compound; case; functional; remark; result
Si(111), with one OH on each top Si atom; reaction O-H* + Ti(NMe2)4 → O-Ti(NMe2)3* + HNMe2 (first ligand exchange), calculated in a cell of 1.15 square nanometers; HSE06-D3(BJ)//r²SCAN+rVV10; "r2SCAN+rVV10 missed its lab check on barriers; the saddle may be that of another motion"; "activation barrier (from an intermediate) 0.09 eV; transition-state energy (relative to the separated reactants) -0.77 eV; reverse barrier (from the adsorbed products) 0.94 eV; overall barrier (largest rise from any state to a later one, desorption included) 0.37 eV"
OH-covered a-SiO2 with 4.1 OH nm⁻²; "reaction O-H* + O-NbCl4* → (O)2NbCl3* + HCl (later ligand exchange; following O-H* + NbCl5 → O-NbCl4* + HCl; the grafted Nb is bonded to one O and one OH of the surface), cell cross-section 1.45 nm² parallel to the surface"; ωB97M-V//r²SCAN+rVV10 with a CCSD(T) cluster correction; "r2SCAN+rVV10 missed its lab check on barriers; a higher saddle may lie on the way; one patch of a glass that a learned potential made"; "activation barrier 0.65 eV; reverse barrier (from the adsorbed products) 0.25 eV; overall barrier (largest rise from any state to a later one, desorption included) 0.76 eV"
hydrogen-terminated germanium (111) with one Ge-H bond per top-layer atom; "etch step (*Ge)2Ge(OH)2 + H2O(g) → (*Ge)Ge(OH)3 + *GeH (H2O breaking the Ge-Ge back bond; once the site has reacted with 1 H2O), computational cell spanning 1.25 nm² in the surface plane"; HSE06-D3(BJ)//r²SCAN+rVV10; r2SCAN+rVV10 missed its lab check on barriers; "activation barrier (from the adsorbed state) 1.71 eV; transition-state energy (relative to the separated reactants) 1.24 eV; reverse barrier 0.93 eV"
NH2/NH-terminated β-Si3N4(0001) (6.0 and 6.0 nm⁻², respectively); etch step (*N)2(*NH)SiF + FNO(g) → (*N)2SiF2 + *NH(NO) (FNO breaking the Si-N back bond (to *NH)), simulation cell with a 1.50 nm² cross-section parallel to the surface; HSE06-D3(BJ)//r²SCAN+rVV10 with a ωB97M-V cluster correction; "r2SCAN+rVV10 missed its lab check on barriers; a lower path may exist"; "activation barrier (from the adsorbed state) 1.61 eV; transition-state energy (relative to the separated reactants) 1.48 eV; reverse barrier 0.67 eV"